Compound & Space group & Theory & Energy of mixing ΔE$_{mix}$ (reference states: LaAuO$_3$ and LaAuS$_3$, both in space group P21/m) [meV per atom] \\
\hline
La2Au2S5O & P1 & optB88-vdW & 18.21 \\